DFT results

La3Bi9O28N4 (Pmm2, no. 25) was studied in r2SCAN, where its electronic part of the relative permittivity at the r²SCAN level equals 4.52. SnRbSb (P6_3mc, no. 186) was studied in r2SCAN, where its electronic part of the relative permittivity at the r²SCAN level equals 9.75. ZnAlAsTe (P-421m) was studied in r2SCAN, where its electronic part of the relative permittivity at the r²SCAN level equals 8.32. Within r2SCAN, GaS2 (P-1, no. 2) is found to have an electronic part of the relative permittivity at the r²SCAN level of 5.37.